When Ir3Au (I4/mmm) is calculated with DFT-PBEsol, the density of states within about 0.2 eV of the Fermi level is 1.082 states/eV per atom and the mean Fermi velocity is 3.920 10⁵ m/s.
When La2Cu2AlGa5 (Amm2) (+1.2% uniaxial strain along [001]) is calculated with DFT (r2SCAN), the density of states within about 0.2 eV of the Fermi level is 0.325 states/eV per atom, the energy relative to the unstrained cell is 0.860 meV/atom and the uniaxial stress, positive in tension is 1.137 GPa.
We ran optB88-vdW on trigonal GePbC (P-3m1) and found that its density of states within about 0.2 eV of the Fermi level is 0.154 states/eV per atom.
We ran HSEsol on hexagonal Co3Mo3Nb (P-6m2) (uniaxial strain ε = -1.5% along [11-20]) and found that its density of states within about 0.2 eV of the Fermi level is 0.605 states/eV per atom.
We ran MS-B86bl on tetragonal Pt2UGe2 (P4/nmm) and found that its density of states within about 0.2 eV of the Fermi level is 1.235 states/eV per atom, its spin polarisation near the Fermi level is 57.93 % and its largest spin moment on one atom is 2.199 μB.
When tetragonal In2PdPt3 (P4/mmm) is calculated with DFT-PBEsol, the density of states within about 0.2 eV of the Fermi level is 0.536 states/eV per atom.
We ran HSE03 on tetragonal Ga2Nb3 (P4/mbm) and found that its density of states within about 0.2 eV of the Fermi level is 0.347 states/eV per atom.
We ran rSCAN on cubic PtMn2Cr (Fm-3m) (remark: doubtful: the run may have ended in a false, metastable or unconverged electronic or spin state) and found that its density of states within about 0.2 eV of the Fermi level is 2.098 states/eV per atom, its mean Fermi velocity is 1.487 10⁵ m/s, its spin polarisation near the Fermi level is -30.82 % and its largest spin moment on one atom is 3.730 μB.
When CoNi4Cu3 (Cmmm) is calculated with DFT (r2SCAN), the density of states within about 0.2 eV of the Fermi level is 0.732 states/eV per atom, the spin polarisation near the Fermi level is -63.34 % and the largest spin moment on one atom is 2.138 μB.
When tetragonal CuFeTa2 (P4/mmm) is calculated with DFT (r2SCAN), the density of states within about 0.2 eV of the Fermi level is 0.702 states/eV per atom, the mean Fermi velocity is 2.877 10⁵ m/s, the spin polarisation near the Fermi level is 36.85 %, the shear modulus (Hill average) is 51.70 GPa, the Young's modulus (Hill average) is 143.3 GPa and the elastic constant C11 is 261.5 GPa.
When orthorhombic Bi2SnZn (Pmmn) (uniaxial strain ε = -1% along [001]) is calculated with DFT (r2SCAN), the density of states within about 0.2 eV of the Fermi level is 0.446 states/eV per atom, the energy relative to the unstrained cell is 0.408 meV/atom and the uniaxial stress, positive in tension is -0.463 GPa.
We ran DFT (r2SCAN) on MnIr3Al2 (P-3m1) (at 5 GPa) and found that its density of states within about 0.2 eV of the Fermi level is 0.326 states/eV per atom, its spin polarisation near the Fermi level is 64.78 % and its largest spin moment on one atom is 3.643 μB.
When trigonal VHf2S5Te (P3m1) (fixed Hf2TaS5Te cell) is calculated with DFT (r2SCAN), the density of states within about 0.2 eV of the Fermi level is 0.319 states/eV per atom, the spin polarisation near the Fermi level is 77.72 % and the largest spin moment on one atom is 1.405 μB.
We ran TM on trigonal HfCu2P2 (P-3m1) (-1% isotropic strain within the (0001) plane) and found that its density of states within about 0.2 eV of the Fermi level is 0.130 states/eV per atom, its energy relative to the unstrained cell is 3.109 meV/atom and its mean in-plane stress, positive in tension is -3.125 GPa.
We ran DFT (r2SCAN) on tetragonal ZrHf4N4 (I4/m) ((001) in-plane biaxial strain of -1.5%, no out-of-plane cell relaxation) (remark: doubtful: the average over energy may be far from the value at the Fermi level itself, and can even change the other way) and found that its density of states within about 0.2 eV of the Fermi level is 0.428 states/eV per atom.
When NiAu3In (I4mm) (+2% biaxial strain in the (100) plane, other dimensions held) is calculated with DFT-PBEsol, the density of states within about 0.2 eV of the Fermi level is 0.564 states/eV per atom, the energy relative to the unstrained cell is 10.62 meV/atom and the mean in-plane stress, positive in tension is 4.960 GPa.
We ran N12 on tetragonal CoFe7 (I4/mmm) and found that its density of states within about 0.2 eV of the Fermi level is 0.890 states/eV per atom, its spin polarisation near the Fermi level is 27.18 % and its largest spin moment on one atom is 2.379 μB.
When L12 CuAu3 (-1% isotropic strain within the (111) plane) is calculated with DFT (r2SCAN) (remark: doubtful), the density of states within about 0.2 eV of the Fermi level is 0.302 states/eV per atom, the mean Fermi velocity is 9.141 10⁵ m/s and the energy relative to the unstrained cell is 1.484 meV/atom.
When trigonal Ta2HfSiC4 (P3m1) is calculated with LAK, the density of states within about 0.2 eV of the Fermi level is 0.486 states/eV per atom.
When orthorhombic CuAg2Li3 (Amm2) ((001) in-plane biaxial strain of -3%, no out-of-plane cell relaxation) is calculated with hybrid DFT (HSE06), the density of states within about 0.2 eV of the Fermi level is 0.264 states/eV per atom.
We ran DFT (r2SCAN) on W3C2 (Cmcm) and found that its density of states within about 0.2 eV of the Fermi level is 0.303 states/eV per atom.
We ran LDA (VWN) on monoclinic Zn4CuPt (C2/m) and found that its density of states within about 0.2 eV of the Fermi level is 0.300 states/eV per atom.
When A15 PdV3 (Pm-3n) (applied [001]–[110] shear of +3.38%) is calculated with r²SCAN+D3(BJ), the density of states within about 0.2 eV of the Fermi level is 1.480 states/eV per atom, the energy relative to the unstrained cell is 3.354 meV/atom and the shear stress is 2.435 GPa.
When hexagonal Fe5Ca (P6/mmm) is calculated with DFT (r2SCAN), the density of states within about 0.2 eV of the Fermi level is 0.756 states/eV per atom, the spin polarisation near the Fermi level is -67.86 % and the largest spin moment on one atom is 2.832 μB.